According to DFT-PBE, orthorhombic RbBaCl3 (space group #62) has a theoretical density of 3.15 g/cm^3, an energy above the lowest-energy combination of other phases of 38 meV per atom and a cohesive energy (E_coh) of 3.73 eV per atom.
At the DFT-PBE level, L12 Mg3Sn shows a heat of formation of -0.14 eV per atom.
According to r2SCAN+rVV10, tetragonal ordered BiOI0.5Br0.5 (space group #99) has a heat of formation of -1.19 eV per atom.
At the G0W0@r2SCAN level, rhombohedral Na3Mg2PCl4 (space group #166) shows a theoretical direct–fundamental quasiparticle gap difference (G₀W₀, electron–hole interaction neglected) of 0.29 eV.